formula; space group; case; method; remark; result
α-quartz SiO2(0001) with 9.7 geminal silanols per nm²; -; "C atom (in C12H33N4Zr; bonded to 3 H and C; C-C 1.51 Å) of reacted Zr(NEtMe)4 (turned into C12H33N4Zr (with H from the slab, on O)), coverage 0.70 per nm²"; r2SCAN ΔSCF on r2SCAN+rVV10 geometries; "its lab check passed, but had no case like this; other products may be lower"; C 1s core ionization energy (relative to the vacuum level of the surface with no adsorbate, calibrated using one experimental peak) 290.68 eV
gaseous TeI2⁻; -; doublet, anion of: tellurium diiodide; ωB97X-D3(BJ); -; "harmonic wave number ν̃ of vibration 1 of 3 in order of increasing energy 39 cm⁻¹; harmonic wave number ν̃ of vibration 2 of 3 in order of increasing energy 137 cm⁻¹; harmonic wave number ν̃ of vibration 3 of 3 in order of increasing energy 141 cm⁻¹"
gas-phase dissociation GaCl(OEt) → Ga(OEt) + Cl; -; -; PBE0-D3(BJ)//ωB97X-D3(BJ); not checked against measurements; bond strength (BDE, 0 K) 2.24 eV
Pca2₁ HfO₂ with 9.38% Ti on the cation sites; -; stress-free, Hf₂₉Ti₃O₆₄ SQS supercell, one configuration; LDA; not checked against measurements; mean optical dielectric constant 5.39
InGaZnO4; P2/m; Pt on Ga's site, Ga and Zn ordered in rows, charge 0, spin 1/2, about Cs symmetry, nucleus: Ga with 5 O at 1.88 to 2.14 Å, 5.46 Å from the atom with the most spin; DD-PBE0 on HSE06 geometries; -; "⁶⁹Ga quadrupole coupling constant 7.12 MHz; integrated spin magnetization in the atom's Voronoi volume 0.001 electrons"
F₂ adsorbed on NH₂/NH₃-terminated AlN(0001), 3 NH₂ and 1 NH₃ per 4 top Al atoms; -; coverage 1.00 per nm², reacted: split into HF (with H from the surface, unbound) and F (on Al), 1 F-F bond opened; RPBE-D3//r2SCAN+rVV10; "not checked against measurements; the slab has an unscreened polarization field"; reaction energy for chemisorption from the gas, with reaction at the surface (negative = exothermic) -5.03 eV
gaseous MgI(NH2); -; name: amidoiodomagnesium; r2SCAN-D4//ωB97X-D3(BJ); not checked against measurements; "IE_v 8.54 eV; adiabatic IP 8.55 eV; VEA 0.28 eV; EA_ad 0.89 eV; vertical photodetachment energy of the anion 1.56 eV"
the aqueous conversion of [TiOCl2(H2O)3] (distorted octahedral, singlet) to [TiCl2(OH)2(H2O)2] (octahedral, singlet); -; balanced by liquid water; PBE0-D3(BJ)/SMD//B3LYP-D4 with no outer waters; "not checked against measurements; a structure keeps a stray imaginary mode"; ΔG° at 25 °C -6.7 kJ/mol
hydrogen-covered (111) surface of silicon; -; reaction SiHCl(g) + H* → SiH2Cl* (insertion in a surface bond) at a surface Si atom, 1.15 nm² supercell; rev-vdW-DF2//r2SCAN+rVV10; not checked against measurements; "adsorption energy E_ads of the reactant (negative = exothermic) -0.68 eV; energy of reaction from isolated reactants to product -2.31 eV"
dissociation of adsorbed CH₃NH into adsorbed CH₂NH and H on the Al/Ir-terminated IrAl(110) surface; -; -; harmonic transition-state theory on optB88-vdW//rev-vdW-DF2; the same calculation in rev-vdW-DF2 missed its lab check on barriers; "base-10 logarithm of the forward reaction rate constant in s⁻¹ at 200 °C 5.7; base-10 logarithm of the forward reaction rate constant in s⁻¹ at 300 °C 6.9; base-10 logarithm of the forward reaction rate constant in s⁻¹ at 400 °C 7.8; common logarithm of the rate constant of the back reaction in s⁻¹ per site, at 300 °C and unit coverages 4.5"
bare rutile TiO2(110); -; ordered monolayer of the thiol C12H26S (R-SH → RS* + H*, R = dodecyl, H* on a surface anion), coverage 2.61 molecules nm⁻², 1 per surface cell; BEEF-vdW on rev-vdW-DF2 geometries; "not checked against measurements; sensitive to the slab's thickness"; per-molecule reaction energy ΔEr (from the uncoated surface and gaseous reactant, ΔEr < 0 favorable) -1.18 eV
hydroxylated hexagonal La₂O₃(0001) (10.0 OH/nm²); -; "surface O atom (bonded to 3 La, and to Hf of the adsorbate; 0.9 Å below the adsorbate-free surface's top heavy atom) beside the adsorbed product of the step O-H* + HfCl4 → O-HfCl3* + HCl, at a coverage of 0.83/nm²"; r2SCAN ΔSCF on r2SCAN+rVV10 geometries; "its lab check passed, but had no case like this; one of several forms of this termination; the surface is metastable, as it has a lower form; the substrate's O line converged slowly; the product may have lower forms; a little less sure, as it converged slowly"; "oxygen 1s core-electron binding energy shift (ΔCEBE) from the same level in the substrate 1.02 eV; core-hole screening contribution to the O 1s BE shift relative to the substrate signal 0.36 eV"
Ru(0001) with a quarter monolayer of atomic oxygen adsorbed at hcp hollows in a (2×2) arrangement; -; "surface O atom (bonded to 3 Ru, and to Hf of the adsorbate; 0.2 Å above the adsorbate-free surface's top heavy atom) beside the adsorbed product of the step Hf(NMe2)4 → Hf(NMe2)3* + NMe2*, at a coverage of 0.99/nm²"; RPBE ΔSCF on r2SCAN+rVV10 geometries; "its lab check passed, but had no case like this; the product may have lower forms"; BE(O 1s) relative to the Fermi edge with single-line experimental calibration 530.75 eV
bare Mo(110); -; "MoO2Cl2 adsorbed on a full inhibitor layer of methanethiol (bound by MeSH → CH3S* + ½ H2; 7.8 per nm²), less one molecule per cell,, 1.54 nm² cell"; transition-state theory on optB88-vdW//r2SCAN+rVV10; "not checked against measurements; the inhibitors move aside, over an unknown barrier; with estimated vibrations"; "activation energy of non-dissociative desorption at 400 °C (Arrhenius) 2.08 eV; common logarithm of k_des in s⁻¹ for the molecularly adsorbed species leaving intact at 250 °C -2.0; common logarithm of k_des in s⁻¹ for the molecularly adsorbed species leaving intact at 400 °C 2.6; common logarithm of k_des in s⁻¹ for the molecularly adsorbed species leaving intact at 550 °C 5.4"
GaN (wurtzite), Ca content 16.7% and Si content 16.7% of cation sites; -; single-domain, fully relaxed Ga₃₂Ca₈Si₈N₄₈ supercell, one special quasi-random structure; r2SCAN+rVV10; "this method missed its lab check; functionals disagree widely"; "d33 piezoelectric coefficient 4.0 pm/V; d33,f piezo coefficient of a clamped thin film (c-axis direction) 2.56 pm/V"
dissociation of an isolated WOCl molecule into WO and Cl⁻ upon capture of a free electron; -; -; PBE0-D3(BJ)//ωB97X-D3(BJ); "not checked against measurements; a ground state's spin is unsure"; thermochemical reaction threshold ΔE(0 K) 1.20 eV
gaseous B(SiMe3)Cl2; -; name: dichloro(trimethylsilyl)borane; B2GP-PLYP-D3(BJ)//ωB97X-D3(BJ); not checked against measurements; "IE_v 9.63 eV; adiabatic IP 8.74 eV; VEA 0.12 eV; EA_ad 0.54 eV; vertical photodetachment energy of the anion 1.09 eV"
reaction 2 NiCp2(g) + SiCl4(g) + 4 H2(g) → Ni2Si(s) + 4 CpH(g) + 4 HCl(g); -; -; CCSD(T) with measured sublimation enthalpies and rev-vdW-DF2's formation energy of the solid; -; enthalpy of reaction at 298 K 0.98 eV
clean Ge(001)-(2×1); -; "reaction SiH2Cl2(g) → SiH2Cl* + Cl* (dissociative adsorption; the two halves go to facing atoms of two dimer rows) at whichever two nearby dimer atoms give the lowest path (bare Ge and bare Ge), 2.56 nm² surface cell"; r2SCAN+rVV10; -; "change in the pre-reaction adsorption energy on including ZPE 0.01 eV; zero-point vibrational contribution to the energy of reaction, with the separated reactants as the zero of energy and the product as the final state 0.01 eV"
NiCl₂ + CH₃ → NiCl + CH₃Cl (abstraction, gas phase); -; -; ωB97M-V//ωB97X-D3(BJ); -; "quantum tunnelling correction factor at 100 °C from the Eckart model for the highest transition state 1; quantum tunnelling correction factor at 200 °C from the Eckart model for the highest transition state 1; quantum tunnelling correction factor at 300 °C from the Eckart model for the highest transition state 1; quantum tunnelling correction factor at 400 °C from the Eckart model for the highest transition state 1"
HfO₂ (polar orthorhombic Pca2₁) doped with Y on 6.25% of the cation sublattice and charge-balanced by vacancies on 1.56% of O sites; -; (001) film, +2% biaxial strain, one Hf₃₀Y₂O₆₃ SQS; LDA; not checked against measurements; "a lattice parameter 5.298 angstrom; lattice parameter b 5.092 angstrom; lattice parameter c 4.961 angstrom"
bare (0001) surface of α-Al₂O₃; -; "surface O atom (bonded to 5 Al; 2.1 Å below the adsorbate-free surface's top heavy atom) beside reacted trisilylamine (split into H8NSi3 (on Al and O) and H (on Al)), at a coverage of 0.73/nm²"; r2SCAN on r2SCAN+rVV10 geometries; other products may be lower; "Bader charge on O in the ground state -1.70 e; Bader charge of O with the core hole (hole charge included) -0.99 e"
amorphous phase of In-Ga-Zn-O with 4:2:3 cation stoichiometry; -; "O atom (of a hydroxyl; neighbours In at 2.14 Å (which has 6 O), In at 2.18 Å (6 O), In at 2.22 Å (6 O); H at 1.020 Å; 1.02 Å from the defect) at interstitial H (charge -1; as a hydroxyl; nearest metals Zn at 2.4 Å, Zn at 2.6 Å, Ga at 2.7 Å, In at 2.8 Å and In at 2.8 Å)"; r2SCAN ΔSCF; "a learned potential made the glass; metals trap two of the electrons, and in HSE06 such forms are almost never as stable as charge +1; without the cell's charged background, about 0.2 eV higher per unit of positive charge"; O 1s core-level binding energy shift relative to the O average in the defect-free film 0.92 eV
slab model of the monoclinic Hf₀.₅Zr₀.₅O₂ (111) surface (P21/c, free-standing, 3 cation layers); -; ordering: alternating Hf/Zr planes, surface substitution: O → 2 F, substitutions per face per cell: 4, cell area: 49 Å²; r2SCAN+rVV10; not checked against measurements; "surface energy (mean of both faces, relative to the crystal and free HF and H2O at 0 K) -0.82 J/m^2; relative energy ΔE with the bulk m-phase (P21/c) and isolated HF and H₂O at 0 K as reference states -415.7 meV per cation; ΔE per O → 2 F exchange vs. the bare slab (HF in, H₂O out, negative if favorable) -1.861 eV; magnitude of the vacuum potential step across the slab 0.02 eV; Δ(E_vac − E_VBM) relative to the bare film (bulk VBM, mean of the two faces) 2.64 eV"
silylation channel of the gas-phase MoCl₅ + SiH₂Cl₂ reaction leading to Mo(SiHCl₂)Cl₄ + HCl; -; -; transition-state theory with Eckart tunneling on PBE0-D3(BJ)//ωB97X-D3(BJ) (ωB97X-V for some structures); not checked against measurements; "log₁₀ of the rate coefficient in cm³ molecule⁻¹ s⁻¹ at 100 °C in the high-pressure limit -25.9; log₁₀ of the rate coefficient in cm³ molecule⁻¹ s⁻¹ at 200 °C in the high-pressure limit -23.6; log₁₀ of the rate coefficient in cm³ molecule⁻¹ s⁻¹ at 300 °C in the high-pressure limit -22.1; log₁₀ of the rate coefficient in cm³ molecule⁻¹ s⁻¹ at 400 °C in the high-pressure limit -21.0"
H_i in a-In-Zn-O (In:Zn = 1:1); -; N = 162 atoms, sample 4; HSE06 (relaxed in HSE06); "a learned potential made the glass; the activation energy is too high, to judge by measurements; corrected for the glass's own relaxation"; long-range Em from the lowest-energy site in the +1 charge state 1.46 eV
zinc-blende GaSb; F4̄3m, cubic; substitutional B on the Sb site, 1E20 defects/cc, defect charge -2, free-carrier scattering off; PBEsol (partly with r2SCAN force constants) + T-matrix and Boltzmann transport; "the same calculation in r2SCAN missed its lab check on dopants that give free carriers; the defect's scattering is probably a little low; the host's gap nearly or wholly closes in this functional"; "average inverse relaxation time for phonon-defect scattering at 0.5 THz 0.076 ns⁻¹; average inverse relaxation time for phonon-defect scattering at 1 THz 1.7 ns⁻¹; average inverse relaxation time for phonon-defect scattering at 1.5 THz 29 ns⁻¹; average inverse relaxation time for phonon-defect scattering at 2 THz 67 ns⁻¹; average inverse relaxation time for phonon-defect scattering at 3 THz 43 ns⁻¹"
4H-SiC; P63mc; Au on C's site, 4H polytype, hexagonal (h) C site, charge +3, no free-carrier scattering, 1e20 defects/cm³, averaged over directions; HSE06 (partly with r2SCAN force constants) + T-matrix and Boltzmann transport; "the same calculation in r2SCAN missed its lab check on dopants that give free carriers; the defect's scattering is probably a little low; from a small supercell, whose images affect the defect strongly"; "lattice thermal conductivity κL at 200 K 161 W/m-K; lattice thermal conductivity κL at 400 K 113 W/m-K; lattice thermal conductivity κL at 600 K 86.5 W/m-K"
an antiparallel bilayer of PtS2 in AbC AcB stacking; -; at +4% biaxial strain, sites lettered from the bottom, anions in capitals; optB86b-vdW; "not checked against measurements; sensitive to the choice of valence shells"; van der Waals gap (distance between facing atomic planes) 2.699 angstrom
decomposition of surface-bound CH₃NH₂ to surface-bound CH₂NH₂ and hydrogen adatom on Co(0001); -; -; rev-vdW-DF2; this method missed its lab check; "intrinsic activation energy of the surface step, from the adsorbed reactant 0.93 eV; transition-state energy referenced to the vapour-phase reactant -0.14 eV"
aqueous cleavage of the Hf-N bond of Hf(NH2)3-NHHf(NH2)3 (a cluster model of a nitrogen-rich nitride of Hf) by H2O2 (keeping its O-O bond); -; 3 additional explicit water molecules, 1 M etchant, pathway in which the metal first binds the incoming group; ωB97M-V/SMD//B3LYP-D4; "this method missed its lab check; the change with temperature is unreliable; rough, as its top isn't a saddle; the metal has fewer neighbors than in many solids, so may react far more easily than its film; the metal may hold too few waters; ωB97M-V's barriers on metals are below measured ones; forms with a further bridge, which can be much lower, were left out"; "ΔG‡(80 °C, largest rise from reactants or any earlier minimum, incl. off-path) 49.7 kJ/mol; base-10 logarithm of the per-bond Eyring rate in s⁻¹ at 80 °C and an etchant concentration of 1 mol L⁻¹ 5.5"
free-standing (100) film of 6 cation layers cut from body-centred tetragonal (P42/mnm) GaN; -; hkl for a 5.5 × 5.5 × 3.2 Å cell, 2×1 in-plane cell, +2 H₂O per face per 35 Å²; r2SCAN+rVV10; "the same calculation in HSE06 missed its lab check; sensitive to the arrangement of H; the k-mesh can miss a band edge"; ionisation energy from the bulk band edge (mean of both faces) 4.63 eV